Simulation summary

rVV10 run on C₁₃H₁₂N₂O₂ (#2), under an applied pressure of 2 GPa finished: maximum first-shell bond length around hydrogen = 1.097 Å, dilatation ΔV/V = -10.56 %
DFT-PBEsol run on MgScIr4 (F-43m), +1% uniaxial strain along [111], other dimensions held finished: calculated bandgap energy = 0.00 eV
DFT (r2SCAN) run on wurtz-stannite Cu₂CdSiS₄, under an applied pressure of 7.5 GPa finished: E_onset (α = 10 μm⁻¹) = 3.220 eV, reflectance (589 nm) = 23.71 %, refractive index at a wavelength of 589 nm = 2.897, k at 589 nm = 0.063, refractive index at a wavelength of 193 nm = 2.283, k at 193 nm = 1.737
PET-OMat-S (machine-learned potential) run on In4NAs2Sb (R3m), -2% uniaxial strain along [0001] finished: volume per atom = 27.4 A^3/atom
DFT (r2SCAN) run on Al6VCrMn8 (I4/mmm) (remark: doubtful) finished: elastic constant C13 = 69.40 GPa, elastic constant C33 = 115.4 GPa, elastic constant C44 = 115.9 GPa, largest local spin magnetic moment μ_spin = 3.489 μB, Poisson's ratio (Voigt–Reuss–Hill average) = 0.203, longitudinal sound speed in the polycrystalline material = 5.768 km s⁻¹
TM run on Ga₃Al₅N₇P (#156), shear strain of +2.25% between the [11̄00] and [0001] directions finished: calculated bandgap energy = 0.00 eV
hybrid DFT (HSE06) run on CaZnSi (#194), (0001) in-plane biaxial strain of -0.75% finished: calculated bandgap energy = 0.00 eV
DFT (LDA) run on Cu₃Co₄Si (#139) finished: E_form = -0.02 eV per atom
DFT (r2SCAN) run on Cd₂Mg₅S₇ (#160) finished: directionally averaged hole effective mass (harmonic mean) = 0.682 m₀
HSE06+D3 run on C₄H₈N₃O₄P (#1), under an applied pressure of 4.5 GPa finished: calculated bandgap energy = 4.43 eV
DFT (r2SCAN) run on LiIrF6 (R-3m) finished: largest local spin magnetic moment μ_spin = 1.300 μB
SevenNet-0 (machine-learned potential) run on TiNiCu₄Al₂ (#47), (010) in-plane biaxial strain of -2% (remark: doubtful: it relaxed to a cell whose proportions differ from the given one's by over 8%) finished: E_strained − E_unstrained = 5.497 meV atom⁻¹, average in-plane normal stress (+ tensile, − compressive) = -3.483 GPa
DFT-PBEsol run on YRh3Si2 (P6/mmm) finished: DOS near EF (about ±0.2 eV) = 0.289 states/eV per atom
DFT (r2SCAN) run on Ti₄Al₃ (#191), +1% [112̄0] uniaxial strain finished: DOS near EF (about ±0.2 eV) = 0.538 states/eV per atom, E_strained − E_unstrained = 1.270 meV atom⁻¹, uniaxial stress (tension positive) = 2.471 GPa
DFT-PBEsol run on Zr₃Pd₂Si₃ (#63) finished: volume per atom = 16.5 A^3/atom
PBEsol+U run on DyCu2Pb (Fm-3m) finished: DOS near EF (about ±0.2 eV) = 1.994 states/eV per atom, mean magnitude of the group velocity on the Fermi surface = 1.299 10⁵ m/s, degree of spin polarisation around EF = -87.34 %, largest local spin magnetic moment μ_spin = 4.770 μB
vdW-DF3-opt1 run on Li₃PSe₄ (#121) finished: bulk elastic modulus = 30 GPa
r2SCAN+D3(BJ) run on ZrTeS₄ (#10) finished: E_form = -0.92 eV per atom
DFT (r2SCAN) run on LaPd₃ (#194) (remark: without LO-TO splitting) finished: maximum zone-center phonon frequency (no LO-TO splitting) = 159 cm^-1
r2SCAN+D3(BJ) run on WSeTe (#8) (remark: doubtful: two programs disagree under rev-vdW-DF2) finished: energy relative to the ordered C2/m structure = 52.25 meV atom⁻¹
DFT (r2SCAN) run on Hf₃Zr₃GeSi₂ (#189) finished: DOS near EF (about ±0.2 eV) = 0.490 states/eV per atom, G_Hill = 77.90 GPa, Young's modulus (Voigt–Reuss–Hill average) = 196.2 GPa, elastic constant C11 = 240.5 GPa, elastic constant C12 = 84.13 GPa, elastic constant C13 = 95.49 GPa
optB88-vdW+U+SOC run on YFe₂O₆ (#162) finished: largest local spin magnetic moment μ_spin = 3.263 μB, highest atom-resolved orbital moment mL in absolute value = 0.012 μB
DFT (LDA) run on Mo₃RuCN (#44) finished: calculated bandgap energy = 0.00 eV
DFT-PBEsol run on In₄NP₂Sb (#156), P3m1 atomic arrangement with 30% mixed pairs finished: volume per atom = 24.7 A^3/atom